{"compound": "CaRh3Sn2", "space_group": "P6/mmm", "method": "DFT (PBEsol)", "enthalpy of formation [eV atom⁻¹]": -0.54}
{"compound": "In3Se", "space_group": "R-3m", "method": "RPA@r2SCAN", "enthalpy of formation [eV atom⁻¹]": -0.23}
{"compound": "SbInO3", "space_group": "Cm", "method": "DFT (PBEsol)", "remark": "doubtful: it relaxed to a cell whose proportions differ from the given one's by over 8%", "enthalpy of formation [eV atom⁻¹]": -1.46}
{"compound": "C14H24Pb2", "space_group": "C2/m", "method": "r2SCAN+rVV10", "enthalpy of formation [eV atom⁻¹]": 0.04}